First-principles data

* gas-phase silylation Mo((CH3)3CN)2(N(CH3)2)2 + SiH4 → Mo((CH3)3CN)2(N(CH3)2)(SiH3) + HN(CH3)2: transition-state theory with Eckart tunneling on ωB97M-V//ωB97X-D3(BJ) (remark: not checked against measurements) log10 of the high-pressure-limit rate constant (cm³ molecule⁻¹ s⁻¹) at 100 °C -32.3, log10 of the high-pressure-limit rate constant (cm³ molecule⁻¹ s⁻¹) at 200 °C -28.4, log10 of the high-pressure-limit rate constant (cm³ molecule⁻¹ s⁻¹) at 300 °C -25.8, log10 of the high-pressure-limit rate constant (cm³ molecule⁻¹ s⁻¹) at 400 °C -23.9
* RuAl (ruthenium monoaluminide) (Pm-3m), glide on (110) with slip vector 1/2[1-11], biaxially stretched by 2% in the plane: PBEsol on r2SCAN geometries (remark: not checked against measurements) γ_usf with in-plane atomic positions held fixed and relaxation along the plane normal 1069 mJ/m², generalized stacking fault energy (GSFE) at the end of the slip path, relaxed only normal to the fault plane 748 mJ/m²
* SiH2I2 adsorbed on bare α-quartz SiO2(0001), closed by siloxane bridges, coverage 0.70 per nm², intact: r2SCAN+rVV10 deformation energy of the surface 0.00 eV, adsorbate contribution to the deformation energy 0.00 eV, interaction energy of the deformed adsorbate and surface -0.31 eV, nonlocal correlation contribution to the adsorption energy (dispersion) -0.22 eV, ZPE change on adsorption 0.01 eV, highest adsorbate harmonic frequency 2280 cm-1
* reaction Ru(cymene)(tmm)* + O* → Ru(cyclo[C(C(CH3)2)CHCHC(CH3)CHCH])(tmm)* + OH* on Ru(0001), cymene: p-cymene, tmm: trimethylenemethane: rev-vdW-DF2 (remark: this method missed its lab check; only an estimate, as no saddle converged) activation energy relative to the separately adsorbed reactants 1.37 eV
* amorphous InGaZnO4 of low density (5.24 g/cm³), O atom (bonded to 2 In, 1 Ga and 1 Zn; 2.76 Å from the defect) at interstitial H (charge +1; as a hydroxyl; nearest metals In at 2.4 Å, In at 2.6 Å, Ga at 2.9 Å, Ga at 3.0 Å and Zn at 3.2 Å): DFT-r2SCAN (remark: not checked against measurements; a learned potential made the glass; without the cell's charged background, about 0.2 eV higher per unit of positive charge; with the core hole its sign may differ) initial-state ΔBE(O 1s) vs. the O mean in the defect-free film 0.63 eV, initial-state contribution to the O 1s binding energy shift, referenced to the same atom with no defect present 0.11 eV
* amorphous HfO2 with 6.7 OH per nm², reaction O-H* + HfCp2Me2 → O-Hf(C5H5)Me2* + CpH (HfCp2Me2 = bis(cyclopentadienyl)dimethylhafnium) at a full inhibitor layer of (dimethylamino)trimethylsilane (bound by SiMe3(NMe2) + H* → SiC3H9* + C2H7N; 2.5 per nm²), 1.19 nm² cell, gas at 10 Pa: transition-state theory on HSE06-D3(BJ)//r2SCAN+rVV10 (remark: not checked against measurements; from a constrained structure, not a true saddle; one patch of a glass that a learned potential made; with estimated vibrations) log k (base 10, k in s⁻¹) for the surface reaction from the adsorbed state at 250 °C -12.4
* amorphous phase of In-Ga-Zn-O with 2:1:3 cation stoichiometry, In atom (bonded to 5 O at 2.07 to 2.23 Å), no defects, quench #2: DFT-r2SCAN (remark: such values missed their lab check, which had only other elements; a learned potential made the glass) ¹¹⁵In quadrupolar coupling constant C_Q 366 MHz, asymmetry ηQ of the quadrupole coupling tensor 0.26
* Al(C2H5)2F(ads) on Al3Ta(110) with Al termination: rev-vdW-DF2 (remark: this method missed its lab check) chemisorption or physisorption energy (negative if bound) -1.74 eV, formation energy referenced to solid Al and gas-phase CH4, HF and H2 -0.23 eV
* otherwise clean 1 ML Si/Ge(001)-(2×1), reaction Cl* + H* → HCl(g) (recombinative desorption) at neighbouring atoms of two dimers in one row (Si-Cl and Si-H), slab model with a 2.56 nm² lateral cell: r2SCAN+rVV10 (remark: the saddle may be that of another motion) R(Cl-H) in the transition-state geometry, new bond 1.32 Å, R(Si-H) in the transition-state geometry, bond broken 2.41 Å, R(Si-Cl) in the transition-state geometry, bond broken 3.66 Å, lower-bound estimate of the transition structure's imaginary frequency 25 cm-1
* diamond cubic elemental silicon (Fd-3m), tin–iron defect pair (Sn_Si–Fe_i), charge +1, spin 3/2, about C2v symmetry, nucleus: Sn with 4 Si at 2.53 to 2.61 Å and 1 Fe at 2.76 Å, part of the defect, 2.76 Å from the atom with the most spin: PBEsol on HSE06 geometries (remark: the isotropic part lacks core polarization) isotropic ¹¹⁹Sn hyperfine coupling constant A_iso -12.1 MHz, ¹¹⁹Sn dipolar hyperfine coupling T (A∥ = a_iso + 2T) -27.1 MHz
* hydroxyl-covered (0001) face of alpha-Al2O3 bearing 15.3 bridged OH groups per square nanometre, C atom (in C4H12NSi; bonded to 3 H and C; one of 2 alike) of the adsorbed product of the step O-H* + SiH2(NEt2)2 → O-SiH2(NEt2)* + HNEt2, surface coverage 0.73 nm⁻²: r2SCAN on r2SCAN+rVV10 geometries (remark: the product may have lower forms) Q_Bader of C (ground state) 0.01 e, atoms-in-molecules (AIM) charge on C with the core vacancy present and its charge counted -1.10 e, change in adsorbate Bader electron population from the ground state to the core-hole state (overestimates electron transfer) 0.08, difference between the highest and lowest initial-state C 1s shifts of like atoms 0.06 eV
* the gas-phase dissociation ZrF4(C2H4) → ZrF4 + C2H4: ωB97M-V//ωB97X-D3(BJ) (remark: not checked against measurements) dissociation energy at 0 K 0.33 eV
* monoclinic Ni3Ta, structure optimized with r2SCAN, axes chosen so that c > b > a: LAK + Boltzmann transport with a constant mean free path (remark: the same calculation in r2SCAN missed its lab check; the mean Hall coefficient's sign depends on the scattering that is assumed; so anisotropic that a polycrystal's value can lie far from the mean) ordinary RH at 295 K (low-field limit, directional average, negative if electron-like) -1.17 ×10⁻¹⁰ m³/C
* Al-terminated CsCl-type NiAl(100) with an ordered adlayer of one O atom per primitive surface cell, primitive in-plane cell: LAK + Boltzmann transport (remark: the same calculation in r2SCAN missed its lab check on pure metals; the layer's order was imposed; the layer has no moiré or disorder to scatter from) diffuse scattering fraction 1 - p (0 for specular scattering) 0.342, surface-scattering contribution to the resistivity–thickness product per surface, thick-film limit 3.86 μΩ cm nm
* an O vacancy with added 2 H near the interface of amorphous SiO2 on amorphous InGaZnO4 (model 2), 1.7 Å into the amorphous SiO2 from interface 1: DFT-HSE06 (remark: one site in one model; includes a wider rearrangement of the stack; the passivant doesn't stay bonded at the defect; binding against interstitial H probably comes from the glass's unlike sites, not an attraction; an unsure charge correction; its depth differs with its charge; not checked against measurements) BE (positive if bound) vs. 2 separate interstitial H 5.0 Å into a-SiO2, EF at the a-InGaZnO4 gap centre 2.37 eV
* atomic Mo adsorbed on Mo(110) precovered with 6.2 I per nm², 1.12 nm² cell: rev-vdW-DF2 (remark: this method missed its lab check on clean surfaces) ΔEf (reference: Mo(s)) 1.24 eV, change in adsorbate binding energy from the clean surface (positive = weakened, negative = strengthened) 0.13 eV
* rhombohedral Sb2Te3 (R-3m), Si on Sb's site: r2SCAN+rVV10 Bader charge of the Si atom in charge state -1 0.45 e
* a regular Si-Si bond near the interface of SiO2 on Si0.75Ge0.25(001) strained to Si, 1.6 Å into the Si0.75Ge0.25 from interface 1, total charge 0, reaction: Si-Si + HF → Si-F + H-Si: r2SCAN + transition-state theory with a kT/h prefactor (remark: one path at one site in one model; not checked against measurements) base-10 logarithm of the zero-point-corrected forward rate in s⁻¹ at 125 °C -10.0, base-10 logarithm of the zero-point-corrected forward rate in s⁻¹ at 400 °C -0.4
* unimolecular gas-phase decomposition of CH2FCN to CH2F + CN, parent molecule: fluoroacetonitrile: CCSD(T)//ωB97X-D3(BJ) (remark: not checked against measurements) dissociation energy at 0 K 4.92 eV
* gas-phase dissociative ionization e⁻ + GaMe2(OSiH3) → GaMe(OSiH3) + CH3⁺ + 2 e⁻: B2GP-PLYP-D3(BJ)//ωB97X-D3(BJ) (remark: not checked against measurements) thermochemical onset at 0 K 12.90 eV
* (B, La)-codoped w-AlN with B on 12.5% and La on 12.5% of cation sites, zero external stress, random alloy modelled by one Al36B6La6N48 SQS, no domain walls: DFT (LDA) (remark: the same calculation in r2SCAN+rVV10 missed its lab check; uncertain, as one strain is very soft) d33 9.4 pm/V, d31 -3.8 pm/V, d15 -10.6 pm/V
* amorphous phase of In-Ga-Zn-O with 1:3:6 cation stoichiometry, O atom (bonded to 1 Ga and 3 Zn; 2.52 Å from the defect) at an O vacancy holding one H (charge -1; as H on metal; the missing O was bonded to 1 Ga and 3 Zn; nearest metals Zn at 1.4 Å, Zn at 1.4 Å, Zn at 1.6 Å, Zn at 3.4 Å and Zn at 3.4 Å): DFT-r2SCAN (remark: not checked against measurements; a learned potential made the glass; metals trap two of the electrons, and in HSE06 such forms are almost never as stable as charge +1; without the cell's charged background, about 0.2 eV higher per unit of positive charge; with the core hole its sign may differ) initial-state ΔBE(O 1s) vs. the O mean in the defect-free film 0.13 eV, initial-state contribution to the O 1s binding energy shift, referenced to the same atom with no defect present 0.10 eV
* free-standing (111) slab of polar orthorhombic (Pca21) Hf0.5Zr0.5O2 with 5 cation layers, Ps along c, interleaved Hf and Zr atomic layers, double-sided HF adsorption, 1 per side per 45 Å² cell: r2SCAN+rVV10 (remark: not checked against measurements) bulk energy of the parent phase with respect to monoclinic P21/c bulk 38.7 meV per cation
* amorphous InZnO_x (In/Zn = 1/2), In atom (bonded to 5 O; 2.71 Å from the defect) at interstitial H (charge +1; as a hydroxyl; nearest metals Zn at 2.5 Å, In at 2.5 Å, In at 2.7 Å, In at 2.7 Å and In at 2.8 Å): LAK on r2SCAN geometries (remark: such values missed their lab check, which had only other elements; a learned potential made the glass) ¹¹⁵In quadrupolar coupling constant C_Q 210 MHz